Calculated properties

| Compound | Symmetry | Functional | Result |
|---|---|---|---|
| C12H6N2S4 | P21/c | r2SCAN+rVV10 | average Bader charge of C 0.07 e; average Bader charge of H 0.09 e; average Bader charge of N -1.26 e; average Bader charge of S 0.28 e |
| LiBaUSe3 | #11 | r2SCAN+rVV10 | average Bader charge of Li 0.86 e; average Bader charge of Ba 1.45 e; average Bader charge of U 1.82 e; average Bader charge of Se -1.38 e |
| ordered Hf0.5Ti0.5Pd2 | #12 | DFT-r2SCAN | average Bader charge of Hf 1.77 e; average Bader charge of Ti 1.52 e; average Bader charge of Pd -0.82 e |
| Ni4IrPt5 | #123 | DFT-r2SCAN | average Bader charge of Ni 0.43 e; average Bader charge of Ir 0.09 e; average Bader charge of Pt -0.37 e |
| TiPd3Cu | Cmcm | DFT-r2SCAN | average Bader charge of Ti 1.57 e; average Bader charge of Pd -0.51 e; average Bader charge of Cu -0.04 e |
| Mg5RhCu4 | #123 | DFT-r2SCAN | average Bader charge of Mg 1.56 e; average Bader charge of Rh -1.90 e; average Bader charge of Cu -1.47 e |
| VCrB | #63 | DFT-r2SCAN | average Bader charge of V 1.04 e; average Bader charge of Cr 0.00 e; average Bader charge of B -1.04 e |
| La4P2Cl3 | #164 | r2SCAN+rVV10 | average Bader charge of La 1.60 e; average Bader charge of P -1.91 e; average Bader charge of Cl -0.86 e |
| RbLaHg2Br8 | #2 | r2SCAN+rVV10 | average Bader charge of Rb 0.87 e; average Bader charge of La 2.02 e; average Bader charge of Hg 0.72 e; average Bader charge of Br -0.54 e |
| Hf3Pd2Si4 | #12 | DFT-r2SCAN | average Bader charge of Hf 1.60 e; average Bader charge of Pd -1.27 e; average Bader charge of Si -0.57 e |
| YbCdSn | #189 | DFT-r2SCAN | average Bader charge of Yb 1.33 e; average Bader charge of Cd -0.17 e; average Bader charge of Sn -1.15 e |
| Y8As3Se4 | #12 | r2SCAN+rVV10 | average Bader charge of Y 1.58 e; average Bader charge of As -2.04 e; average Bader charge of Se -1.64 e |
| Ni2Pt6Ge | #12 | DFT-r2SCAN | average Bader charge of Ni 0.49 e; average Bader charge of Pt -0.30 e; average Bader charge of Ge 0.84 e |
| Cu2MgSi4O12 | P-1 | DFT-r2SCAN | average Bader charge of Cu 1.39 e; average Bader charge of Mg 1.77 e; average Bader charge of Si 3.34 e; average Bader charge of O -1.49 e |
| MgPt3(SO4)6 | #146 | DFT-r2SCAN | average Bader charge of Mg 1.81 e; average Bader charge of Pt 1.63 e; average Bader charge of S 4.06 e; average Bader charge of O -1.29 e |
| Zr6VIr5 | #65 | DFT-r2SCAN | average Bader charge of Zr 1.56 e; average Bader charge of V -0.01 e; average Bader charge of Ir -1.88 e |